compound & space group & case & method & electron affinity (EA) [eV] \\
\hline
triclinic Cs₂ThH₂S₄ & P1̄ & (110) slab, 13.1 Å film & HSE12s & 1.90 \\